DFT results

Calculations on RbCsMgBrCl$_{3}$ [I4mm, No. 107] (+3% isotropic strain within the (001) plane) with r²SCAN yield a lowest optical phonon at the zone centre (negative if imaginary) of 46.57 cm⁻¹.
Calculations on Ga$_{2}$SeS [R3m, No. 160] (uniaxially strained by -0.5% along [1-100]) with rVV10 yield a lowest optical phonon at the zone centre (negative if imaginary) of 20.80 cm⁻¹.
Calculations on Ca$_{2}$HfTaSb$_{4}$ [P2/m, No. 10] with r²SCAN yield a lowest optical phonon at the zone centre (negative if imaginary) of 46.73 cm⁻¹.
With PET-OMat-S (machine-learned potential), we obtain for Sn$_{5}$Se$_{3}$Te$_{2}$ [Immm, No. 71] a lowest optical phonon at the zone centre (negative if imaginary) of -56.71 cm⁻¹.
Calculations on Y$_{2}$GeC [R-3m, No. 166] with GGA-PBEsol yield a lowest optical phonon at the zone centre (negative if imaginary) of 104.8 cm⁻¹.
With PET-OMAD-S (machine-learned potential), we obtain for BaSrSc$_{4}$S$_{4}$Se$_{4}$ [C222, No. 21] (under 4 GPa pressure) a lowest optical phonon at the zone centre (negative if imaginary) of -57.90 cm⁻¹.
Calculations on InGa$_{3}$As$_{3}$Sb [Pm, No. 6] with r²SCAN yield a lowest optical phonon at the zone centre (negative if imaginary) of 44.59 cm⁻¹.
With GGA-PBEsol, we obtain for Co$_{2}$TiSi$_{2}$ [I4/mmm, No. 139] a lowest optical phonon at the zone centre (negative if imaginary) of 175.6 cm⁻¹.